Calculated properties

compound & space group & system & experiment & theory & remark & result \\
\hline
face-centered tetragonal indium & - & - & density 7.31 g/cm³ (face-centred tetragonal, 293 K) & PBE & - & theoretical density 6.934 g/cm³; mean NN distance 3.361 Å \\
MoWSe$_{3}$Te & - & nanosheet & - & HSE06@PBE & - & calculated band gap 1.84 eV \\
Ru2Al3 & I4/mmm & (001) surface, 14.4 Å film & - & PBE & doubtful & near-Fermi-level density of states (DOS, window half-width ≈ 0.2 eV) 0.210 states/eV per atom \\
IGZO & #160 & (11$\bar{2}$0) facet, 8.3 Å slab & - & PBEsol & - & γ$_{surf}$ 1.12 J/m² \\